Computed values

compound	symmetry	system	method	calculated band gap E_g [eV]
AuSnBi	#216	(110) slab, 4.8 Å thick film	r²SCAN	0.00